{"compound": "La2Ni3PdGa2", "space_group": "P3m1, No. 156", "method": "r2SCAN", "ΔH_f [eV per atom]": -0.58}